Calculated properties

| compound | space group | theory | m$_{h}$* (∥ b) [m_e] | effective hole mass along a direction tilted 3° from the c axis [m_e] | hole effective mass m$_{h}$* at 3° from the (100) normal [m_e] |
|---|---|---|---|---|---|
| RbHCl | P2$_{1}$/c, #14 | r2SCAN+rVV10 | 3.2 | 3.5 | 21 |